DFT results

ωB97M-V/SMD//B3LYP-D4 run on second saddle point along the reaction path for Ga–O bond rupture by HCl in water-solvated GaF₂(H₂O)-OGa(OH)₂(H₂O) (cluster model for Ga₂O₃), 3 further explicit waters, etchant at 1 mol/L, its parts already together, a path on which the metal first binds the new group; at this point: Ga-O breaks finished: Wiberg bond order between the central Ga and the leaving O = 0.11
ωB97M-V/SMD//B3LYP-D4 run on the first transition state in the aqueous cleavage of the Ga-O bond of Ga(OH)2(H2O)-OGa(OH)2(H2O) (a cluster model of Ga2O3) by H3PO4, 3 further explicit waters, etchant at 1 mol/L, a path on which the metal first binds the new group; at this point: Ga-O forms finished: Wiberg bond index of the forming Ga–O bond = 0.21
ωB97M-V/SMD//B3LYP-D4 run on first transition state (TS1) along the pathway by which HF breaks the Ga–O bond of Ga(OH)F(H₂O)-OGa(OH)₂(H₂O) (a cluster representing Ga₂O₃) in water, 3 further explicit waters, etchant at 1 mol/L, a path on which the metal first binds the new group; at this point: Ga-F forms and H transfer finished: Wiberg bond order between the central Ga and the leaving O = 0.48, IAO-derived charge of the gallium center = 1.39 e, IAO charge q(O) of the leaving atom = -0.83 e, Wiberg bond index of the forming Ga–F bond = 0.16